Calculated properties

tetragonal Pt₆NiFe in I4/mmm by SevenNet-0 (machine-learned potential) -> bulk modulus 156 GPa
Hf2Rh6C in Fm-3m by r2SCAN meta-GGA -> volume 14.1 Å³ per atom